DFT results

Formula; Symmetry; Case; Method; Remark; Result
HfSn2S6; C2/m; -; r2SCAN+D3(BJ); -; mean electron mass 0.77 electron masses
Al3CuCo; R3m; -; PBEsol; -; "lattice constant a 2.731 Å; lattice constant c 31.57 Å"
In5N3P2; R3m; neutral N vacancy (site 1 of 3), 30-atom cell; r2SCAN+SOC; -; density of states within about 0.4 eV of the Fermi level 0.146 states/eV per atom
CoIr3; Pmmm; neutral vacant Ir site (VIr) (next to 4 Co and 8 Ir), 32-atom cell, Ir-rich; N12; doubtful: it includes the strain energy of another functional's geometry; defect formation energy 2.6 eV
ordered Hg0.5Zn0.5O(11-20) surface; R-3m; 8.0 Å film; r2SCAN+D4; -; surface energy 0.7 J/m²
Cu3Pt; I4/mmm; Pd substitutional on Cu (PdCu) (site 2 of 2), 1 in 24; HSE12s; -; density of states within about 0.4 eV of the Fermi level 0.240 states/eV per atom
Pt2ScSi2; P4/nmm; Ta substitutional on Sc (TaSc), 1 in 8; HSEsol; -; density of states within about 0.4 eV of the Fermi level 0.293 states/eV per atom
PtCs4O4; I4/m; -; r2SCAN; -; "lattice constant a 8.577 Å; lattice constant c 5.981 Å"
RhLaAsO; P4/nmm; neutral vacant As site (VAs), 32-atom cell, from the pure elements; r2SCAN; -; defect formation energy 2.1 eV
HfSi2C3; P3m1; -; SevenNet-0 (machine-learned potential); -; "elastic constant C44 27.96 GPa; Poisson's ratio (Hill average) 0.359"
Bi2HgSn2(100) surface; P-1; 8.8 Å film; HSE12; doubtful: it includes the strain energy of another functional's geometry; surface energy 0.3 J/m²
BaCa2LaAg4; R-3m; neutral La-on-Ag antisite (next to 6 Ag, 3 Ba, 4 Ca and 1 La), 32-atom cell; PBEsol; -; density of states within about 0.4 eV of the Fermi level 0.745 states/eV per atom